First-principles data

crystal & space group & functional & minimum first-shell distance around O [angstrom] & longest O bond length in the first coordination shell [angstrom] \\
\hline
SrHfTa$_{2}$O$_{8}$ & Cm & PBEsol & 1.844 & 2.117 \\
InSc$_{3}$O$_{6}$ & Cm & PBE & 1.997 & 2.447 \\
H$_{4}$MnO$_{2}$BrCl & Cm & PBE & 0.992 & 0.996 \\
TiCu$_{3}$O$_{4}$ & P2/m & r2SCAN & 1.793 & 2.023 \\
HfZrO$_{4}$ & Pc & PBEsol & 2.031 & 2.245 \\
Mg$_{3}$CdZn$_{4}$O$_{8}$ & Pm & PBE & 1.956 & 2.221 \\
GeSi$_{2}$O$_{6}$ & C2 & PBEsol & 1.623 & 1.743 \\
RuO4 & C2/c & r²SCAN+D3(BJ) & 1.688 & 1.689 \\